crystal; space group; method; result
RuSb4; P2_1/c; PW91; near-Fermi-level density of states (DOS, window half-width ≈ 0.2 eV) 0.431 states/eV per atom
Na2BaNBr; P4/mmm; r²SCAN; near-Fermi-level density of states (DOS, window half-width ≈ 0.2 eV) 0.252 states/eV per atom
VNbCN; P3m1; GGA-PBEsol; "near-Fermi-level density of states (DOS, window half-width ≈ 0.2 eV) 0.505 states/eV per atom; mean Fermi velocity ⟨vF⟩ 3.611 10⁵ m/s"
TaNbRu2; P4/mmm; r²SCAN; "near-Fermi-level density of states (DOS, window half-width ≈ 0.2 eV) 1.018 states/eV per atom; mean Fermi velocity ⟨vF⟩ 4.849 10⁵ m/s"